First-principles data

| compound | space group | system | functional | remark | hole mass (harmonic mean over directions) [m_e] |
|---|---|---|---|---|---|
| Mg3HgZnSe5 | R3m, #160 | - | r2SCAN meta-GGA | - | 0.366 |
| C10H6B2F4N4 | C2/m, #12 | at 2 gigapascals | rVV10 | doubtful | 2.421 |
| C16H6F4N2O2 | P2_1/c, #14 | at 2 gigapascals | HISS | doubtful | 3.736 |
| ZrTiS6 | P-1, #2 | - | r²SCAN+D3(BJ) | doubtful | 0.752 |
| InAsO4 | P21/c | - | TASK | - | 1.596 |
| BaPbHf2O6 | Pmm2 | - | DFT-LDA | doubtful | 1.569 |
| Cs4Mg2Cd2Sb3As | Fmm2 | at 0.5 GPa | MS-B86bl | - | 0.410 |
| Sr3CaCd4O8 | Pm, #6 | in the Sr3CaZn4O8 lattice | DFT (PBEsol) | - | 1.350 |